{"formula": "amorphous SiO2 with 4.1 OH per nm²", "case": "reaction O-H* + SiH4 → O-SiH3* + H2, 1.45 nm² cell, gas at 10 Pa", "xc": "transition-state theory on HSE06-D3(BJ)//r2SCAN+rVV10", "remark": "r2SCAN+rVV10 missed its lab check on sticking probabilities; one patch of a glass that a learned potential made; the slab has a lower form", "Arrhenius activation energy at 250 °C, relative to the adsorbed state [eV]": 1.46, "log10 k_fwd (k_fwd in s⁻¹, adsorbed reactant) at 250 °C": -3.4, "log10 of the back-reaction rate constant in s⁻¹ at 250 °C": -11.2, "log10 of the reactive uptake coefficient at 250 °C": -14.7}
{"formula": "amorphous Si3N4 with 4.3 NH2 and 4.3 NH per nm²", "case": "reaction Mo(CO)6 → Mo(CO)5* + CO at a full inhibitor layer of trichloro(propyl)silane (bound by Si(nPr)Cl3 + H* → SiC3H7Cl2* + HCl; 2.6 per nm²), less one molecule per cell,, 1.16 nm² cell, gas at 10 Pa", "xc": "transition-state theory on ωB97M-V//r2SCAN+rVV10", "remark": "not checked against measurements; its edge-sharing tetrahedra may be unusually reactive; one patch of a glass that a learned potential made; the slab has a lower form; with estimated vibrations", "Arrhenius activation energy at 250 °C, relative to the adsorbed state [eV]": 1.71, "log10 k_fwd (k_fwd in s⁻¹, adsorbed reactant) at 250 °C": -4.2, "log10 of the back-reaction rate constant in s⁻¹ at 250 °C": 6.2, "log10 of the reactive uptake coefficient at 250 °C": -16.2}